{"compound": "B₄Ga₈O₁₈", "space_group": "Cm", "method": "r2SCAN meta-GGA", "lattice thermal conductivity in its best direction at 300 K by the Boltzmann equation in r2SCAN [W/(m K)]": 7.26, "rise in the lattice thermal conductivity in r2SCAN at 300 K with one isotope of each element [%]": 0.56}
{"compound": "TlPd₂Te₃ (thallium palladium telluride)", "space_group": "P3̄m1", "method": "r2SCAN meta-GGA", "formation energy [eV/atom]": -0.4}
{"compound": "ZnS (zinc sulfide)", "space_group": "R3m", "method": "HSE06 hybrid DFT", "computed least direct gap [eV]": 3.38, "measured": "ZnS (zinc-blende, F-43m): band gap = 3.67 eV (298 K, direct, optical absorption)"}
{"compound": "Ca-Ir-In compound CaIrIn₄", "space_group": "Pmma", "method": "the bands' velocities (r2SCAN, with PBEsol's spin-orbit correction)", "plasma energy in r2SCAN, with any correction for spin-orbit coupling [eV]": 3.31}
{"compound": "Ti-Fe-Al compound TiFe₆Al₆", "space_group": "Immm", "method": "r2SCAN meta-GGA", "width of the hyperbolic range of photon energy [eV]": 0.00, "chroma C*": 4, "lightness L*": 78, "redness a*": 1, "yellowness b*": 4, "least plasma energy over polarisations [eV]": 2.18}
{"compound": "Ca2Ge3O8", "space_group": "C2/m", "method": "Boltzmann equation in r2SCAN+U", "share of the lattice thermal conductivity that is tunnelling between modes at 300 K by the Boltzmann equation in r2SCAN+U [%]": 6.37, "ratio of the best direction's lattice thermal conductivity to the worst's at 300 K by the Boltzmann equation in r2SCAN+U": 1.67, "lattice thermal conductivity in its worst direction at 300 K by the Boltzmann equation in r2SCAN+U [W/(m K)]": 6.05, "mean width of the phonons, as a share of their frequency, at 300 K by the Boltzmann equation in r2SCAN+U [%]": 2.53, "mean lattice thermal conductivity at 300 K by the Boltzmann equation in r2SCAN+U [W/(m K)]": 7.62, "mean lattice thermal conductivity in r2SCAN+U at 300 K in grains of 50 nm [W/(m K)]": 4.1}
{"compound": "ZnBeO₂ (zinc beryllium oxide)", "space_group": "Pna2₁", "method": "HSEsol", "static dielectric constant": 8}
{"compound": "Y-Rh-Al compound YRhAl", "space_group": "Pnma", "method": "r2SCAN meta-GGA", "net magnetic moment [μB/atom]": 0.0}